Q: What does DFT (PBEsol) give for the band of the antisymmetric C-H stretch of CH3 bonded to N (the higher in wavenumber of 2 such; 6 modes per cell) at the reacting site after the step O-H* + SiMe2(NMe2)2 → O-SiMe(NMe2)2* + CH4 on α-cristobalite SiO2(101) with 4.9 single silanols per nm² (1.6 nm² cell) (remark: such values missed their lab check in r2SCAN+rVV10; the product may have lower forms)?
A: The harmonic vibrational frequency (intensity-weighted average) is 2995 1/cm.